DFT results

| formula | space group | system | theory | remark | result |
|---|---|---|---|---|---|
| Sc₂Co₂Si (100) | Immm | 5.6-Å-thick slab | GGA-PBEsol | - | electron work function 3.8 eV |
| SrLaGa₂ (010) | P2₁/m | 8.7-Å-thick slab | HSE | - | mean density of states in a window of roughly ±0.2 eV centred on E_F 0.646 states/eV per atom |
| MnRh₂In | P4/mmm | neutral Rh on the In site, in-plane strain: -1% biaxial, plane: (001), cell size: 32 atoms, μ_i = μ_i(pure element) | SOGGA11 | doubtful: it includes the strain energy of another functional's geometry | ΔE_f 1.2 eV |
| ZrTi5C6 | C2/m | neutral C vacancy (site 1 of 2), 36-atom cell | r²SCAN | - | average outward displacement of the defect's nearest neighbors 0.091 Å; displacement d_max of the most displaced host atom 0.116 Å |
| TiPd₂Zn₃ (110) | P4mm | 9.0-Å-thick slab | r²SCAN | - | γ_surf 1.2 J/m^2 |
| MoPtPdNi | P4mm | - | HSE | - | theoretical band-gap energy 0.0 eV |
| CrAsTe | P2₁3 | neutral As on the Cr site, 24 atoms per supercell | MGGAC | - | total spin magnetic moment of the cell 21 μ_B; largest atomic spin magnetic moment 3.202 μ_B |
| Y₅TiN₆ | C2/m | - | GGA-PBEsol | - | mean density of states in a window of roughly ±0.4 eV centred on E_F 0.158 states/eV per atom |
| ScCuSnS₃ | P2₁/m | Hg replacing Cu, 1 in every 6 substituted | HSE | - | theoretical largest gap near E_F 0.624 eV; theoretical E_LUMO − E_HOMO 0.000 eV |
| Mg₂MnI₆ | P-31m | - | rVV10 | - | elastic constant C44 6.37 GPa; largest atomic spin magnetic moment 4.514 μ_B; Poisson's ratio (Voigt–Reuss–Hill average) 0.282 |
| Ba₂Ag₄InSn₃ | C222 | Cd replacing Sn (5-fold site), 1 in every 9 substituted | r²SCAN | - | mean density of states in a window of roughly ±0.4 eV centred on E_F 0.469 states/eV per atom |
| In₅N₂P₂Sb (100) | I-4m2 | 3.9-Å-thick slab | r²SCAN | doubtful: it includes the strain energy of another functional's geometry | γ_surf 0.5 J/m^2 |